DFT-LDA run on Hf3Zr3CoIn2 in P-62m, no. 189 (remark: doubtful: it includes the strain energy of another functional's geometry) finished: E_mix (ref. Zr6CoIn2 and Hf6CoIn2, both P-62m) = 22.54 meV per atom